crystal, symmetry, method, result
Ba2Pd6GaGe, No. 12, r²SCAN, nearest neighbours (Pd–Ge) 2.48 Å; nearest neighbours (Pd–Ga) 2.53 Å; nearest neighbours (Ba–Pd) 3.19 Å
Rb2TlNpF8, I-4m2, r²SCAN shifted to the HSE06 gap, refractive index at long wavelengths 1.65; electronic permittivity 2.71; refractive index at 589 nm 1.72; birefringence at long wavelengths 0.028; birefringence at 589 nm 0.051; onset of direct absorption at 1 per μm 2.36 eV
RbAlH2, Pnma, r²SCAN shifted to the HSE06 gap, refractive index at 589 nm (along a) 2.02; refractive index at 589 nm (along b) 4.07; refractive index at 589 nm (along c) 2.02
RhPt6Cu, No. 123, r²SCAN, log moment slope with log volume 2.72; hydrostatic bulk modulus 253 GPa